Simulation summary

Compound  Symmetry  Case  Theory  Nuclear quadrupole coupling constant C_Q of ⁷³Ge [MHz]  Spin density integrated over the atom's Voronoi cell [electrons]
rutile germania  P42/mnm, #136  Y_Ge, charge +1, spin 1, about C2v symmetry, nucleus: Ge with 6 O at 1.88 to 1.92 Å, 4.3 Å from the atom with the most spin, mean of 4 alike  r²SCAN on HSE06 geometries  15.8  -0.001